Calculated properties

Q: What does scalar-relativistic CCSD(T) give for an isolated pair of neutral Ti and Lu atoms (lowest electronic state found, spin-unrestricted) (remark: unlike r2SCAN's)?
A: The number of excess majority-spin electrons at a distance of 1.8 Å is 1.

Task: estimate the scalar-relativistic r2SCAN result for an isolated pair of neutral Al and Ag atoms (lowest electronic state found, spin-unrestricted).
Answer: number of excess majority-spin electrons at a distance of 1.8 Å 0.00, number of excess majority-spin electrons at a distance of 2 Å 0.00 and number of excess majority-spin electrons at a distance of 2.2 Å 0.00

Q: What does scalar-relativistic r2SCAN give for a pair of neutral He and Te atoms in vacuum (for the lowest-energy unrestricted determinant found)?
A: The number of excess majority-spin electrons at a distance of 2.4 Å is 2, the number of excess majority-spin electrons at a distance of 2.6 Å is 2, the number of excess majority-spin electrons at a distance of 2.8 Å is 2 and the number of excess majority-spin electrons at a distance of 3 Å is 2.

Q: What does scalar-relativistic MP2 give for a pair of neutral Rh and Pd atoms in vacuum (for the lowest-energy unrestricted determinant found) (remark: unlike r2SCAN's)?
A: The number of excess majority-spin electrons at a distance of 0.7 Å is 3, the number of excess majority-spin electrons at a distance of 0.8 Å is 3 and the number of excess majority-spin electrons at a distance of 1.6 Å is 1.

Task: estimate the scalar-relativistic r2SCAN result for a pair of neutral Tc and In atoms in vacuum (for the lowest-energy unrestricted determinant found) (remark: spin-contaminated, so the true ground state's may differ).
Answer: number of excess majority-spin electrons at a distance of 2.2 Å 4 and number of excess majority-spin electrons at a distance of 2.4 Å 4

Q: What does scalar-relativistic MP2 give for a pair of neutral B and V atoms in vacuum (for the lowest-energy unrestricted determinant found) (remark: unlike r2SCAN's)?
A: The number of excess majority-spin electrons at a distance of 0.125 Å is 2, the number of excess majority-spin electrons at a distance of 0.15 Å is 2, the number of excess majority-spin electrons at a distance of 0.2 Å is 2, the number of excess majority-spin electrons at a distance of 0.25 Å is 2, the number of excess majority-spin electrons at a distance of 0.3 Å is 2 and the number of excess majority-spin electrons at a distance of 0.35 Å is 2.

Task: estimate the scalar-relativistic r2SCAN result for an isolated pair of neutral B and Tc atoms (lowest electronic state found, spin-unrestricted) (remark: spin-contaminated, so the true ground state's may differ).
Answer: number of excess majority-spin electrons at a distance of 1.4 Å 2 and number of excess majority-spin electrons at a distance of 1.5 Å 2

Task: estimate the scalar-relativistic r2SCAN result for an isolated pair of neutral Si and Ta atoms (lowest electronic state found, spin-unrestricted).
Answer: number of excess majority-spin electrons at a distance of 0.25 Å 1, number of excess majority-spin electrons at a distance of 0.3 Å 1, number of excess majority-spin electrons at a distance of 0.35 Å 1, number of excess majority-spin electrons at a distance of 0.4 Å 1, number of excess majority-spin electrons at a distance of 0.45 Å 1 and number of excess majority-spin electrons at a distance of 0.5 Å 1

Task: estimate the scalar-relativistic MP2 result for a pair of neutral Be and Cd atoms in vacuum (for the lowest-energy unrestricted determinant found) (remark: unlike r2SCAN's).
Answer: number of excess majority-spin electrons at a distance of 1.6 Å 0.00 and number of excess majority-spin electrons at a distance of 1.8 Å 0.00

Task: estimate the scalar-relativistic ωB97M-V result for an isolated pair of neutral P and Cl atoms (lowest electronic state found, spin-unrestricted) (remark: unlike r2SCAN's).
Answer: number of excess majority-spin electrons at a distance of 0.4 Å 2, number of excess majority-spin electrons at a distance of 0.45 Å 2, number of excess majority-spin electrons at a distance of 0.5 Å 2, number of excess majority-spin electrons at a distance of 0.6 Å 2 and number of excess majority-spin electrons at a distance of 0.7 Å 2

Q: What does scalar-relativistic r2SCAN give for an isolated pair of neutral Mg and Cu atoms (lowest electronic state found, spin-unrestricted) (remark: spin-contaminated, so the true ground state's may differ)?
A: The number of excess majority-spin electrons at a distance of 0.9 Å is 1 and the number of excess majority-spin electrons at a distance of 1 Å is 1.

Task: estimate the scalar-relativistic r2SCAN result for an isolated pair of neutral Rh and Pt atoms (lowest electronic state found, spin-unrestricted) (remark: spin-contaminated, so the true ground state's may differ).
Answer: number of excess majority-spin electrons at a distance of 0.45 Å 3